Calculated properties

* Fe2 Mg1 O6 S2 Sr4 (P-4m2), at 300 K: r²SCAN lattice contribution to the thermal conductivity parallel to a 5.7 W/(m K), b-axis lattice thermal conductivity 5.7 W/(m K), phonon thermal conductivity parallel to c 2.3 W/(m K)